r2SCAN+DMFT at 600 K with a fixed double counting, paramagnetic, with an assumed rate for phonons run on Sr5Ti5O13 [P-1, #2], double counting: fixed, bands: r2scan, kelvin: 600 (remark: with mostly assumed scattering) finished: paramagnetic ρ_DMFT(600 K) = 239 micro-ohm cm, paramagnetic DMFT Seebeck coefficient at 600 K = -38.1 μV/K